Simulation summary

Calculations on P substituting for O in monoclinic HfO2 (on O bonded to 3 Hf at 2.08 Å on average, magnetization 1 μB per cell at charge +6 and 0 μB per cell at charge +5, not the lowest-energy form at charge +5) with HISS (remark: it has rearranged away from the named sites; one charge is never the lowest (negative U); an unsure charge correction; one vibration describes it poorly; such barriers missed their lab check, and real ones can be far lower) yield a Marcus electron-capture barrier, q = +6 of 0.53 eV.

Calculations on a Pt–Na defect pair (Pt_Si–Na_i) in Si (overall spin moment 1 μB when the defect charge is +2, 0 μB when it is +1) with r²SCAN (remark: the spin is unsure; the pair isn't bound at some charges; one charge would lose its carrier to a band; the carrier changes its orbital on the way; such barriers missed their lab check, and real ones can be far lower) yield a Marcus hole-capture barrier, q = +1 of 0.10 eV.